Crystal & Symmetry & System & Functional & Calculated band-gap energy [eV] & observed \\
\hline
BaHgOTe & Cmc2$_1$, no. 36 & - & G0W0 with spin-orbit coupling & 1.6 & - \\
Zn$_{17}$V$_6$O$_{32}$ & P$\bar{1}$, no. 2 & - & HSE06 & 3.0 & - \\
BiScKr$_2$F$_6$ & Fm$\bar{3}$m, no. 225 & - & an optimally tuned hybrid with spin-orbit coupling & 8.4 & - \\
Li$_2$HgSnSe$_4$ & I$\bar{4}$, no. 82 & - & HSE06 & 2.2 & Li2HgSnSe4 (Pmn21): band gap = 1.93 eV (single crystal) \\
PSBr & Ama2, no. 40 & - & HSE06 & 3.1 & - \\
Na$_4$CuAuSb$_2$ & C2/m, no. 12 & - & HSE06 & 0.9 & - \\
PdGaO$_2$ & R$\bar{3}$m, no. 166 & - & r2SCANh & 0.0 & - \\
ScZr$_2$Tc & Fm$\bar{3}$m, no. 225 & - & r²SCAN & 0.0 & - \\
AuPH$_2$ & P4$_2$22, no. 93 & start: r²SCAN & GW (G0W0@r2SCAN) & 1.6 & - \\
Li$_4$CaSn$_4$Te$_7$ & P2$_1$/m, no. 11 & - & HSE06 & 1.2 & - \\
Na2Ba2O & Ibam & - & HSE06 & 0.0 & - \\
PbCdF$_6$ & R$\bar{3}$, no. 148 & - & HSE06 & 4.3 & - \\
CsGeIBr$_2$ & Amm2, no. 38 & - & HSE06 & 1.1 & - \\
K$_2$B$_{12}$H$_3$I$_9$ & R3, no. 146 & - & HSE06 & 3.8 & - \\
CdIr$_2$Te$_4$ & Fd$\bar{3}$m, no. 227 & - & HSE06 & 1.1 & - \\
AgInTe2 & I-42d & - & HSE06 & 1.0 & band gap = 0.93 eV \\